DFT results

Q: What does optB88-vdW//rev-vdW-DF2 give for Ru(0001) with adsorbed CH3N(C)CH3 (remark: the same calculation in rev-vdW-DF2 missed its lab check)?
A: The formation energy w.r.t. CH4(g) + NH3(g) + H2(g) is 1.90 eV.